{"formula": "ordered NbSe0.25Te1.75", "sg": "Pm", "xc": "rVV10", "remark": "doubtful", "density of electronic states g(E) within roughly 0.4 eV on either side of the Fermi level [states/eV per atom]": 0.759}
{"formula": "NiPd", "sg": "P-3m1", "case": "uniaxial [1-100] strain of -2.25%", "xc": "DFT (PBE)", "density of electronic states g(E) within roughly 0.2 eV on either side of the Fermi level [states/eV per atom]": 1.965, "avg. Fermi velocity vF [10⁵ m/s]": 2.029, "near-EF spin polarization [%]": -74.42, "largest on-site spin moment [μ_B]": 0.811, "E_strain [meV atom⁻¹]": 3.250, "tension-positive uniaxial stress [GPa]": -3.568}
{"formula": "Hf3Ta2Se8Te2", "sg": "P3m1", "case": "at 0.5 GPa", "xc": "PBE+D3(BJ)", "volume per atom [A^3/atom]": 23}
{"formula": "VNbO4", "sg": "I-4m2", "case": "opposite spins on successive (001) layers", "xc": "DFT (PBEsol)", "a-axis length [Å]": 3.858, "unit-cell edge length c [Å]": 9.632, "theoretical density [g/cm3]": 4.816, "average nearest-neighbour interatomic distance [Å]": 1.969}